Computed values

Calculations on La2ZnRhO6 (P2_1/c) with r2SCAN meta-GGA yield a 5d orbital population per La atom (occupied states) of 1.1, a La 5d-band center vs. VBM (occupied states) of -3.61 eV, a 4f orbital population per La atom (occupied states) of 0.2, a La 4f-band center vs. VBM (occupied states) of -2.60 eV, a 3d orbital population per Zn atom (occupied states) of 9.9 and a Zn 3d-band center vs. VBM (occupied states) of -5.41 eV.
Calculations on KSmSe4 (P4/nbm) with HSE06 hybrid DFT (remark: 4f levels left out) yield a theoretical bandgap of 1.28 eV.
With r2SCAN meta-GGA, we obtain for TiNbGa6 (P4/mmm) a volume per atom of 15.6 Å³/atom.
With r2SCAN meta-GGA, we obtain for Y5Ga2Sb (I4/mcm) an optical dielectric constant (real part, 633 nm) of -1.3 and an ε2 at 633 nm of 15.
With r2SCAN meta-GGA, we obtain for Au2Zn (P63/mmc) a theoretical E_gap with SO coupling of 0.00 eV.
Calculations on DyCu4Ag (F-43m) with r2SCAN meta-GGA yield a 5d orbital population per Dy atom (occupied states) of 2.6, a band center ε_5d − EF of occupied Dy states of -2.72 eV, a 3d orbital population per Cu atom (occupied states) of 9.7, a band center ε_3d − EF of occupied Cu states of -3.12 eV, a 4d orbital population per Ag atom (occupied states) of 9.8 and a band center ε_4d − EF of occupied Ag states of -5.12 eV.
With r2SCAN+rVV10, we obtain for TlAs4O6I (P6/mmm) a volume per atom of 18.4 Å³/atom.
Calculations on Ba6AmCl2F12 (P-6) with r2SCAN meta-GGA yield a distance between the nearest americium and fluorine atoms of 2.42 angstrom, a distance between the nearest barium and fluorine atoms of 2.59 angstrom and a distance between the nearest barium and chlorine atoms of 3.32 angstrom.
With r2SCAN meta-GGA, we obtain for TlSnSbO6 (P4_2nm) an electron DOS mass mde of 0.17 m_e, an effective density of states for electrons at room temperature of 1.8e+18 per cm³, a CB1–CB2 separation of 3.08 eV, a mh of 2.0 m_e, a density-of-states mass md* for holes of 2.2 m_e and an effective density of states for holes at room temperature of 8e+19 per cm³.
With r2SCAN meta-GGA, we obtain for La2Ag3Zn4Al (P-4m2) a La 5d partial density of states at the Fermi level per eV per La atom of 1.43, a La 4f partial density of states at the Fermi level per eV per La atom of 0.13, an Ag 4d partial density of states at the Fermi level per eV per Ag atom of 0.061, a Zn 3d partial density of states at the Fermi level per eV per Zn atom of 0.010 and an Al 3p partial density of states at the Fermi level per eV per Al atom of 0.64.
With HSE06 hybrid DFT, we obtain for Li7UO6 (R3) a largest unsigned sphere-projected magnetic moment among uranium sites of 0.88 μ_B.
Calculations on NbFe4Ni (F-43m) with r2SCAN meta-GGA yield a first-neighbor distance r(Fe–Fe) of 2.37 angstrom, a distance between the nearest iron and nickel atoms of 2.78 angstrom and a distance between the nearest niobium and iron atoms of 2.78 angstrom.